First-principles data

Formula & Case & Functional & Remark & log10 of the uptake-rate selectivity for bare Si over Si2N2O at 400 °C & log10 of the uptake-rate selectivity for bare Si over Si2N2O at 500 °C & log10 of the uptake-rate selectivity for bare Si over Si2N2O at 600 °C \\
\hline
bare Si(100), with buckled dimers (p(2×2)) versus amorphous Si2N2O with 1.7 NH2, 3.4 OH and 3.4 NH per nm² & initial uptake of Ge2H6 with no inhibitor, precursor at 10 Pa & transition-state theory on HSE06-D3(BJ)//r2SCAN+rVV10 (no better than guessing on published processes) & r2SCAN+rVV10 missed its lab check on sticking probabilities; first steps on ideal surfaces, not a film's selectivity; one patch of a glass that a learned potential made; the slab has a lower form; this approach missed its lab check on selectivity; uptake on Si2N2O is rough & 13.5 & 12.1 & 10.3 \\